First-principles data

When a neutral Si atom on In's site in clean (111)B surface of InAs with 2×2 reconstruction (1.92 nm² surface cell) is calculated with rev-vdW-DF2//r²SCAN+rVV10 (remark: r2SCAN+rVV10 missed its lab check), the E(layer 2) − E(layer 6) is -0.29 eV and the ΔE(6→4), negative when favorable is 0.12 eV.
We ran HSE06-D3(BJ)//r²SCAN+rVV10 on a neutral Zn atom on Ga's site in H/GaN(000-1) (θ(H) = 3/4, in-plane cell area 1.05 nm²) (remark: r2SCAN+rVV10 missed its lab check; its electronic state is in doubt; may include the trapping of the dopant's carrier; the polar slab has an unscreened field) and found that its E(layer 2) − E(layer 6) is -1.03 eV and its ΔE(6→4), negative when favorable is -0.46 eV.
We ran RPBE//r²SCAN+rVV10 on a neutral As atom on N's site in H/GaN(0001) (θ(H) = 3/4, in-plane cell area 1.05 nm²) (remark: r2SCAN+rVV10 missed its lab check) and found that its E(layer 2) − E(layer 6) is -1.49 eV.